Simulation summary

1. U<sub>2</sub>KCs<sub>2</sub>Si<sub>4</sub>O<sub>14</sub> (space group P2/m, monoclinic): HSE06 computed least direct gap 3.08 eV
2. ThNa<sub>2</sub>K<sub>2</sub>Se<sub>4</sub> (space group C2/m, monoclinic): HSE06 computed least direct gap 3.05 eV, computed band gap with spin-orbit coupling 2.95 eV, computed least direct gap with spin-orbit coupling 3.00 eV
3. Ti<sub>8</sub>K<sub>2</sub>O<sub>17</sub> (space group C2/m, monoclinic): HSE06 computed least direct gap 4.54 eV, computed band gap with spin-orbit coupling 4.52 eV
4. CuSr<sub>2</sub>O<sub>2</sub>Br<sub>2</sub> (space group I4/mmm, tetragonal): HSE06 computed least direct gap 3.36 eV